| formula | symmetry | theory | result |
|---|---|---|---|
| CrVO4 | Imma | r²SCAN+U | ΔE_hull 41 meV per atom; ρ_calc 4.57 g/cm³ |
| C12H12ClCuN4O4S4 | P-1 | r²SCAN+rVV10 | occupation n_2p per N atom 3.7; barycentre of the filled part of the N 2p band referenced to the valence band edge Ev -4.97 eV; occupation n_1s per H atom 0.6; barycentre of the filled part of the H 1s band referenced to the valence band edge Ev -5.68 eV; occupation n_3p per S atom 3.7; barycentre of the filled part of the S 3p band referenced to the valence band edge Ev -3.54 eV |
| PbP7 | P21/c | hybrid DFT (HSE06) | calculated band gap 1.3 eV |
| Sc4SbS2 | Cmcm | DFT (r2SCAN) | DOS at the Fermi level 0.37 per eV per atom |
| Mg2NiZn2 | C2/c | DFT (r2SCAN) | mean Bader atomic volume of magnesium 6.4 Å3; mean Bader atomic volume of nickel 22.9 Å3; mean Bader atomic volume of zinc 21.6 Å3 |
| TlGeF5 | C2/c | r²SCAN shifted to the HSE06 gap | photon energy at which the direct absorption coefficient reaches 1 μm⁻¹ 5.97 eV; calculated optical absorption onset relative to Eg 0.34 eV; photon energy at which the direct absorption coefficient reaches 10 μm⁻¹ 6.22 eV; direct absorption coefficient at 589 nm 0.00 per μm; theoretical maximum power conversion efficiency of a 0.5 μm thick solar cell from direct absorption 0.0 % |
| SrPt2AlGe | P4/nmm | DFT (r2SCAN) | calculated band gap 0.0 eV |
| Ni3CoTe8 | C2/m | r²SCAN+rVV10 | net magnetic moment μ 0.0 μ_B/atom |
| V2MnCoIr2Al2 | P-4m2 | DFT (r2SCAN) | position of the reflectivity dip 580 nm; reflectivity at the dip 46 % |
| SrCuOSe | P63mc | DFT (r2SCAN) | saturation magnetization 0.080 T; DOS spin polarization at EF -38 % |
| La4P2TeS | P2/m | r²SCAN+rVV10 | hyperbolic bandwidth 0.00 eV; mean imaginary part of the interband dielectric function from 800 to 2500 nm 4.4 |
| Mg4AgAu3 | R-3m | DFT (r2SCAN) | ρλ along the worst axis 11.3 ×10⁻¹⁶ Ω m² |
| γ-BiB3O6 | - | DFT (r2SCAN) | n-type DOS effective mass 3.2 m₀; effective conduction band density of states (300 K) 1.4e+20 cm⁻³; CB1–CB2 separation 0.10 eV; mh* 2.7 m₀; density of states effective mass of holes 4.7 m₀; effective density of states at the valence band edge at 300 K 2.5e+20 cm⁻³ |
| C8H8Br2CoN4 | I4_122 | r²SCAN+rVV10 | K/μ 2.08; vl 3.97 km s⁻¹; transverse sound velocity 2.15 km s⁻¹; average elastic wave velocity vm 2.40 km s⁻¹; ΘD 313 K; κL,min 0.88 W/(m K) |
| Sc5TiNi6 | Immm | DFT (r2SCAN) | mean Bader atomic volume of scandium 10.9 Å3; mean Bader atomic volume of titanium 10.3 Å3; mean Bader atomic volume of nickel 19.7 Å3 |
| ZrZnIn2 | P4/mmm | DFT (r2SCAN) | ρλ along the worst axis 17.8 ×10⁻¹⁶ Ω m² |
| Zr2Ti4Zn3C3 | C2/c | DFT (r2SCAN) | EFG tensor eigenvalue Vzz for Zr 6.37 ×10²¹ V/m²; asymmetry parameter η of the Zr EFG tensor 0.04; abs(CQ) for Zr 27.1 MHz; maximum zirconium nuclear quadrupole resonance (NQR) frequency 8.13 MHz |
| CuGe2As3 | Imm2 | DFT (r2SCAN) | As 4s-band center vs. EF (occupied states) -11.81 eV; occupation n_4p per As atom 3.6; As 4p-band center vs. EF (occupied states) -4.07 eV |
| NiIr7 | Fm-3m | DFT (r2SCAN) | DOS at EF with SOC 0.78 per eV per atom; cohesion energy calculated with SO coupling 6.16 eV atom⁻¹ |
| Y2RhIr3Si4 | P-4m2 | DFT (r2SCAN) | real relative permittivity (n² − k²) at 633 nm 2.0; imaginary part of the relative permittivity at 633 nm 16 |
| LaAgZn | C2/m | DFT (r2SCAN) | absorptive part of the interband relative permittivity at 3 eV 7.0; absorptive part of the interband relative permittivity at 5 eV 5.2 |
| Ca5Rh2Ag | I4/mcm | DFT (r2SCAN) | real relative permittivity (n² − k²) at 633 nm -3.8; imaginary part of the relative permittivity at 633 nm 15 |
| Ca3Ga2Sn4 | C2/m | DFT (r2SCAN) | EFG tensor eigenvalue Vzz for Ga 4.48 ×10²¹ V/m²; asymmetry parameter η of the Ga EFG tensor 0.74; abs(CQ) for Ga 18.5 MHz; maximum gallium nuclear quadrupole resonance (NQR) frequency 10.1 MHz |
| LiAcMgPt2 | I-4m2 | DFT (r2SCAN) | hyperbolic bandwidth 0.00 eV; mean imaginary part of the interband dielectric function from 800 to 2500 nm 35 |
| K2ZnPt2O6 | C2/m | DFT (r2SCAN) | n-type DOS effective mass 3.5 m₀; effective conduction band density of states (300 K) 1.7e+20 cm⁻³; CB1–CB2 separation 0.44 eV; mh* 6.4 m₀; density of states effective mass of holes 7.1 m₀; effective density of states at the valence band edge at 300 K 4.8e+20 cm⁻³ |
| AuTi2S4 | Fd-3m | DFT (r2SCAN) | shortest Au–S bond length 2.41 Å; shortest Ti–S bond length 2.46 Å |
| SrAlSn3 | I4mm | DFT (r2SCAN) | volume-normalised absorption cross-section of a small spherical particle in water over 400–700 nm 9.9 μm²/μm³; volume-normalised absorption cross-section of a small spherical particle in water over 700–1350 nm 3.9 μm²/μm³ |
| CoNi2Bi2S2 | C2/m | DFT (r2SCAN) | average net Bader charge per Co atom 0.26 e; average net Bader charge per Ni atom 0.12 e; average net Bader charge per Bi atom 0.48 e; average net Bader charge per S atom -0.73 e |
| ScTaAl2 | Pmmm | DFT (r2SCAN) | abs(CQ) for Ta 1695 MHz; maximum tantalum nuclear quadrupole resonance (NQR) frequency 359 MHz; EFG tensor eigenvalue Vzz for Al -2.55 ×10²¹ V/m²; asymmetry parameter η of the Al EFG tensor 0.05; abs(CQ) for Al 9.04 MHz; maximum aluminum nuclear quadrupole resonance (NQR) frequency 2.71 MHz |
| Na2Sr5Cl12 | C2/m | r²SCAN+rVV10 shifted to the HSE06 gap | refractive index nb at 589 nm 1.66; na(589 nm) 1.67; index of refraction at 589 nm for light polarized perpendicular to the ab-plane 1.68 |
| C7H14AgF3O3S4Si | P2_1 | r²SCAN+rVV10 shifted to the HSE06 gap | photon energy at which the direct absorption coefficient reaches 1 μm⁻¹ 4.71 eV; calculated optical absorption onset relative to Eg 0.00 eV; photon energy at which the direct absorption coefficient reaches 10 μm⁻¹ 5.26 eV; direct absorption coefficient at 589 nm 0.00 per μm; theoretical maximum power conversion efficiency of a 0.5 μm thick solar cell from direct absorption 0.0 % |
| Y2VIr4Si3 | P-4m2 | DFT (r2SCAN) | B0 189 GPa |